* grain-boundary diffusion of Cl in the fcc Ir Σ5 (001) twist boundary: PBEsol (remark: the same calculation in r2SCAN missed its lab check; may depend on the cell's width) migration energy of the Cl interstitial or interstitialcy along [310] 2.09 eV, migration energy of the Cl interstitial or interstitialcy along [-130] 2.09 eV